According to r2SCAN+rVV10, La₄BiAs₃ (Pmmm, #47) has a wavelength at the reflectance minimum of 550 nm and a minimum reflectance of the dip of 32 %.
At the r2SCAN level, Mg₃WPd₁₂ (P4/mmm, #123) shows a wavelength at the reflectance minimum of 520 nm and a minimum reflectance of the dip of 56 %.
At the r2SCAN level, Y2Sc2Sn2C (I4/mmm) shows a wavelength at the reflectance minimum of 410 nm and a minimum reflectance of the dip of 36 %.
According to r2SCAN, Ti₃Ni (Cmcm, #63) has a wavelength at the reflectance minimum of 560 nm and a minimum reflectance of the dip of 52 %.
At the r2SCAN level, Ca₄AuInN₂ (Amm2, #38) shows a wavelength at the reflectance minimum of 580 nm and a minimum reflectance of the dip of 34 %.
According to r2SCAN, Sc2Cu3Zn (P63/mmc) has a wavelength at the reflectance minimum of 400 nm and a minimum reflectance of the dip of 39 %.
At the r2SCAN level, ScZr₂TiN₄ (P2/m, #10) shows a wavelength at the reflectance minimum of 420 nm and a minimum reflectance of the dip of 11 %.
According to r2SCAN+rVV10, InSbSe4 (P2/m) has a wavelength at the reflectance minimum of 610 nm and a minimum reflectance of the dip of 27 %.
According to r2SCAN, Hf3Ru2Pt (P4/mmm) has a wavelength at the reflectance minimum of 440 nm and a minimum reflectance of the dip of 40 %.
At the r2SCAN level, LaAuIn₃ (I4mm, #107) shows a wavelength at the reflectance minimum of 520 nm and a minimum reflectance of the dip of 58 %.
At the r2SCAN level, HfRuIr₂ (P4/mmm, #123) shows a wavelength at the reflectance minimum of 440 nm and a minimum reflectance of the dip of 43 %.
According to r2SCAN, La₂Pt₂In (P4/mbm, #127) has a wavelength at the reflectance minimum of 480 nm and a minimum reflectance of the dip of 42 %.
According to r2SCAN, LiMgPdSn-type MnCoNiGa has a wavelength at the reflectance minimum of 450 nm and a minimum reflectance of the dip of 36 %.
According to r2SCAN, AgAuGa₄ (P4/mmm, #123) has a wavelength at the reflectance minimum of 670 nm and a minimum reflectance of the dip of 59 %.
At the r2SCAN level, SrCa₂Mg (P4mm, #99) shows a wavelength at the reflectance minimum of 390 nm and a minimum reflectance of the dip of 49 %.
At the r2SCAN level, ThSiS (I4/mmm, #139) shows a wavelength at the reflectance minimum of 670 nm and a minimum reflectance of the dip of 36 %.
According to r2SCAN, TmNi2Al3 (P6/mmm) has a wavelength at the reflectance minimum of 440 nm and a minimum reflectance of the dip of 41 %.
According to r2SCAN, CaMg₂Sn₂ (I4/mmm, #139) has a wavelength at the reflectance minimum of 470 nm and a minimum reflectance of the dip of 49 %.
At the r2SCAN level, PdAg₂Au (P4/mmm, #123) shows a wavelength at the reflectance minimum of 470 nm and a minimum reflectance of the dip of 46 %.
According to r2SCAN, Mg₄InSn₅ (P4/mmm, #123) has a wavelength at the reflectance minimum of 650 nm and a minimum reflectance of the dip of 76 %.
At the r2SCAN level, Sr₂AlSn₃ (Cm, #8) shows a wavelength at the reflectance minimum of 610 nm and a minimum reflectance of the dip of 52 %.
At the r2SCAN level, TiNbAuZn (Pmmm, #47) shows a wavelength at the reflectance minimum of 480 nm and a minimum reflectance of the dip of 47 %.
At the r2SCAN level, Mn5Si3-type Y₅Si₃ shows a wavelength at the reflectance minimum of 550 nm and a minimum reflectance of the dip of 44 %.
According to r2SCAN+rVV10, YIn₂GeTe₄ (P2/m, #10) has a wavelength at the reflectance minimum of 530 nm and a minimum reflectance of the dip of 47 %.
At the r2SCAN level, Li₂NiPdH₆ (Fm3̄m, #225) shows a wavelength at the reflectance minimum of 670 nm and a minimum reflectance of the dip of 47 %.
At the r2SCAN level, Ru₆ZnSi₅ (Immm, #71) shows a wavelength at the reflectance minimum of 740 nm and a minimum reflectance of the dip of 24 %.
At the r2SCAN level, Y₂IrZnC (P4/mmm, #123) shows a wavelength at the reflectance minimum of 470 nm and a minimum reflectance of the dip of 44 %.
According to r2SCAN, CsCl-type TmTl has a wavelength at the reflectance minimum of 700 nm and a minimum reflectance of the dip of 60 %.
According to r2SCAN, BiSc₂TeO₈ (Cmmm, #65) has a wavelength at the reflectance minimum of 610 nm and a minimum reflectance of the dip of 12 %.
According to r2SCAN, ZrSiAs (P4/nmm, #129) has a wavelength at the reflectance minimum of 620 nm and a minimum reflectance of the dip of 40 %.
According to r2SCAN, La₂ZnAl₇ (P4mm, #99) has a wavelength at the reflectance minimum of 490 nm and a minimum reflectance of the dip of 58 %.
According to r2SCAN, Hf₃CoNi₂Al₃ (P6̄2m, #189) has a wavelength at the reflectance minimum of 440 nm and a minimum reflectance of the dip of 52 %.